KMg4Sb3 (R-3m) by PET-MAD-S 1.6 (machine-learned potential) => ΔEf -0.62 eV/atom
Zr2NiAg (Fm-3m) by DFT-PBEsol => ΔEf -0.11 eV/atom
Ti3Pd (I4/mmm) by OFR2 => ΔEf -0.22 eV/atom
SrGeO2 (Pmmn) by DFT (r2SCAN) => mean electronic dielectric constant ε∞ 3.621, directionally averaged long-wavelength refractive index 1.903
Ag2CdGeS4 (I-42m), using the Ag2CdSnS4 cell parameters by DFT (r2SCAN) => mean nearest-neighbor separation 2.396 Å, mean Ge-site bond distance (CN = 4) 2.265 Å
AlN (Fm-3m) by r²SCANh => computed Eg 6.26 eV; vs measured: AlN (hexagonal, P63mc): band gap = 6.0 eV
B5N2Sb2As (Cm) by DFT (r2SCAN) => mass density 5.654 g cm⁻³, mean nearest-neighbor separation 1.808 Å, a-axis length 16.41 Å, b 3.240 Å, length of lattice vector c 4.603 Å, β (conventional cell) 106.0 deg
Mg2Zn2S3Se (P3m1), uniaxial strain ∥ [11-20]: -1% by hybrid DFT (HSE06) => computed lowest direct band-gap energy E_dir 2.917 eV, strain energy per atom 0.488 meV atom⁻¹, axial stress under uniaxial loading (tensile positive) -0.709 GPa
BaIr (R-3m), P = 8 GPa by hybrid DFT (HSE06) (remark: doubtful) => magnetic moment per atom 0.03 μB per atom
LiO2Cl (Cmcm) by hybrid DFT (HSE06) => computed lowest direct band-gap energy E_dir 5.099 eV
Zr2ZnAl3 (R-3m) by hybrid DFT (HSE06) => density of states within about 0.2 eV of the Fermi energy 0.364 states/eV per atom
HfS3 (P2_1/m) by PET-OMat-S+D3(BJ) (machine-learned potential) (remark: without LO-TO splitting) => ω_max(Γ) 520 cm-1; vs measured: highest zone-centre phonon = 524 cm⁻¹ (298 K, Ag mode, Raman)
full-Heusler MnCo2Sb by PET-OMat-S (machine-learned potential) => ΔEf -0.09 eV/atom
Y2Te3 (R-3c) by DFT (r2SCAN) => wavenumber of the lowest-lying optical phonon at the Brillouin zone centre (negative if imaginary) 47.69 cm-1, lattice thermal conductivity at 300 K, averaged over x, y and z 2.677 W m⁻¹ K⁻¹, phonon thermal conductivity perpendicular to the c-axis at 300 K 2.174 W m⁻¹ K⁻¹, c-axis lattice thermal conductivity at 300 K 3.682 W m⁻¹ K⁻¹, orientation-averaged phonon thermal conductivity at 300 K for isotopically pure material 2.700 W m⁻¹ K⁻¹
LaInTe2 (R3m), uniaxial strain ∥ [11-20]: +1% by SCAN0 => computed lowest direct band-gap energy E_dir 2.856 eV
AgScMnCl6 (P312), using the KScMnCl6 cell parameters by DFT (r2SCAN) => magnetic moment per atom 0.56 μB per atom
NaFeO6Br (P312) by DFT-PBEsol (remark: without LO-TO splitting) => ω_max(Γ) 692 cm-1
MgCu2SiSeTe3 (Cm) by DFT (LDA) (remark: doubtful: it includes the strain energy of another functional's geometry) => ΔEf -0.27 eV/atom
VZnAl2 (I-4m2) by WC (remark: without LO-TO splitting) => ω_max(Γ) 374 cm-1
Ca2SnS3 (C2/c), using the Sr2SnS3 cell parameters by DD-r²SCANH => computed Eg 3.07 eV
Ga2AlBAs4 (R3m) by PET-MAD-S 1.6 (machine-learned potential) => wavenumber of the lowest-lying optical phonon at the Brillouin zone centre (negative if imaginary) 58.53 cm-1, lattice thermal conductivity at 300 K, averaged over x, y and z 25.34 W m⁻¹ K⁻¹, phonon thermal conductivity perpendicular to the c-axis at 300 K 27.59 W m⁻¹ K⁻¹, c-axis lattice thermal conductivity at 300 K 20.83 W m⁻¹ K⁻¹, orientation-averaged phonon thermal conductivity at 300 K for isotopically pure material 25.83 W m⁻¹ K⁻¹
Na5H4F (R-3m) by DFT-PBEsol => ΔEf -0.71 eV/atom
PtAg3 (Pm-3m), P = 8 GPa by DFT-PBEsol => wavenumber of the lowest-lying optical phonon at the Brillouin zone centre (negative if imaginary) 130.6 cm-1
AlSc3O6 (R3) by r²SCAN+rVV10 => ΔEf -3.72 eV/atom